We ran r2SCAN+U on Ni5Te2O12 in C2, no. 5 and found that its maximum spin moment within an atomic sphere is 1.69 Bohr magnetons.
When V5Te4 in C2/m, no. 12 is calculated with r²SCAN, the maximum spin moment within an atomic sphere is 2.25 Bohr magnetons.
When Hg-1201 in P4/mmm, no. 123 is calculated with r2SCAN+U, the maximum spin moment within an atomic sphere is 0.56 Bohr magnetons.
We ran r²SCAN on PtCrB in Cmcm, no. 63 and found that its maximum spin moment within an atomic sphere is 2.30 Bohr magnetons.